Computed values

trigonal U2PN2 (space group P-3m1)
functional: DFT (r2SCAN)
magnetovolume expansion: 3.34 %
magnetic deformation Σ_M: 0.66 %

Li3Co3Te2O12 (space group P-1)
functional: r²SCAN+rVV10
magnetovolume expansion: 2.76 %
magnetic deformation Σ_M: 0.67 %